Within r2SCAN+rVV10, an unsupported 8-cation-layer HfO$_2$ (011) slab cleaved from the antipolar Pbca phase (10.0 x 5.2 x 5.0 Å reference cell for hkl, uncovered surfaces) (remark: not checked against measurements) is found to have a surface stress component parallel to the 7.25 Å lattice vector (positive = tensile) of 5.73 N/m, a surface stress in the in-plane direction orthogonal to the 7.25 Å edge of the surface cell (positive values tensile) of -0.80 N/m and an absolute shear surface stress along the 7.25 Å lattice vector of 1.78 N/m.